| compound | system | theory | remark | most stable charge state over the full E_F range of the a-InGaZnO4 bandgap [e] |
|---|---|---|---|---|
| C on O's site with added F near the interface of amorphous SiO2 on amorphous InGaZnO4 (model 2) | 2.0 Å from interface 1 on the amorphous InGaZnO4 side | r2SCAN | one site in one model; shallow levels aren't counted; includes a wider rearrangement of the stack | 3 |